First-principles data

intermetallic RuPt2NiAl4 (Cmmm), +1% isotropic strain within the (010) plane
functional: PBEsol
electronic density of states near the Fermi level (within about 0.2 eV): 0.394 states/eV per atom
strain energy: 1.377 meV atom⁻¹
average of the two in-plane principal stresses (tension taken as positive): 1.302 GPa

pyrochlore Bi2Sn2O7 (Fd-3m)
functional: HSE06
cell volume per atom: 13.6 Å3/atom

In3Ga3PAs5 (R3)
functional: r2SCAN
length of lattice vector a: 7.141 Å
unit-cell parameter c: 20.49 Å
calculated density: 5.281 g/cm3
average nearest-neighbor distance: 2.493 Å
shortest P–neighbor distance in the first coordination shell: 2.440 Å
maximum first-shell P–neighbour separation r_max: 2.581 Å

Al1 Hf1 Mg1 O6 Sc1 (R3)
functional: r2SCAN+rVV10
hole effective mass (harmonic mean over directions): 1.531 m_e